Computed values

## V_In near the Al2O3/In-terminated InP(001) interface, 6.5 Å into the InP from interface 1, the upper cation-terminated (001) face of InP against Al2O3, site bonded to 4 P
HISS results
remark: one site in one model; a metastable level in HSE06; the same calculation in HSE06 missed its lab check
-2/-3 CTL relative to the InP VBM: 1.33 eV

## an O vacancy near the interface of HfO2 on In-terminated InP(001), 0.3 Å into the amorphous HfO2 from interface 1, the upper cation-terminated (001) face of InP against HfO2, at a site bonded to 1 Hf + 2 In
HSE06 results
remark: one site in one model; one charge is only metastable; includes a wider rearrangement of the stack; not converged with the cell's size; a lower structure may be missing; this method missed its lab check
+2/+1 CTL relative to the InP VBM: 2.03 eV
EC − Et (+2/+1, InP): -0.71 eV
ε(+2/+1) − E_VBM, a-HfO2: 3.79 eV
thermodynamic transition level (+2/+1), energy below the conduction band minimum of amorphous HfO2: 1.76 eV
+2/0 CTL relative to the InP VBM: 1.44 eV
EC − Et (+2/0, InP): -0.12 eV